- Ru6GaAl5 (Immm): DFT-r2SCAN closest Ru–Al contact distance 2.57 Å, closest Ru–Ga contact distance 2.58 Å